First-principles data

Calculations on an Y dopant on a Zr site next to a Ta dopant on a Hf site (Y_Zr–Ta_Hf) in HZO (Pc) (polar orthorhombic phase, Hf and Zr in alternate (001) planes, charge +1, spin 1/2, about C1 symmetry, nucleus: Hf with 7 O at 2.05 to 2.21 Å, 2.16 Å from the atom with the most spin) with PBEsol on HSE06 geometries (remark: a lower, rearranged state exists) yield a Voronoi spin population of the atom of -0.011 electrons.
With hybrid DFT (HSE06), we obtain for a Cr dopant on a Ti site (Cr_Ti) in antiferrodistortive strontium titanate (charge -1, spin 3/2, about C1 symmetry, nucleus: Ti with 6 O at 1.86 to 2.05 Å, 3.84 Å from the atom with the most spin, mean of 3 alike) (remark: some of the distortion may be the host's own; its structure isn't quite that of the measured centre) a Voronoi spin population of the atom of 0.010 electrons, a l = 1 component of the spin population in the atom's PAW sphere of -0.001 electrons and a d-orbital spin population in the atom's PAW sphere of 0.010 electrons.
With PBEsol on HSE06 geometries, we obtain for a substitutional Te atom next to a substitutional Pt atom (Te_Si–Pt_Si) in silicon (charge +1, spin 1/2, about Cs symmetry, nucleus: Si with 3 Si at 2.32 to 2.36 Å and 1 Pt at 2.33 Å, 2.33 Å from the atom with the most spin) a Voronoi spin population of the atom of 0.138 electrons.
Calculations on a P dopant on a Si site next to an Al dopant on a Si site (P_Si–Al_Si) in sinoite (disilicon dinitride oxide) (charge +1, spin 1/2, about C1 symmetry, nucleus: Si with 1 O at 1.61 Å and 3 N at 1.70 to 1.77 Å, 1.77 Å from the atom with the most spin) with DD-PBE0 on HSE06 geometries yield a Voronoi spin population of the atom of -0.006 electrons.
With DD-PBE0 on HSE06 geometries, we obtain for the H interstitial next to a Ta dopant on a Zr site (H_i–Ta_Zr) in baddeleyite (zirconia) (charge +1, spin 1/2, about C1 symmetry, nucleus: Zr with 7 O at 2.05 to 2.26 Å, 3.54 Å from the atom with the most spin) (remark: this charge is never the stable one) a Voronoi spin population of the atom of 0.007 electrons.
Calculations on C on Si's site next to vanadium (V, which isn't a vacancy) on Si's site in 4H-SiC (P63mc) (4H polytype, charge -1, spin 1, on the quasi-cubic site of Si and the quasi-cubic site of Si, about C1 symmetry, nucleus: Si with 4 C at 1.85 to 1.90 Å, 3.03 Å from the atom with the most spin) with DD-PBE0 on HSE06 geometries yield a Voronoi spin population of the atom of 0.008 electrons.
With r²SCAN on HSE06 geometries, we obtain for a Te dopant on an As site next to antisite As on the Ga sublattice (Te_As–As_Ga) in gallium arsenide (charge 0, spin 1/2, about C3v symmetry, nucleus: As with 4 Ga at 2.45 to 2.46 Å, 6.15 Å from the atom with the most spin, mean of 6 alike) a Voronoi spin population of the atom of 0.006 electrons.
With PBEsol on HSE06 geometries, we obtain for a Si dopant on a Ga site next to an O dopant on a P site (Si_Ga–O_P) in gallium phosphide (charge -1, spin 1/2, about C1 symmetry, nucleus: Ga with 4 P at 2.37 to 2.39 Å, 7.09 Å from the atom with the most spin) (remark: this charge is never the stable one) a Voronoi spin population of the atom of 0.034 electrons.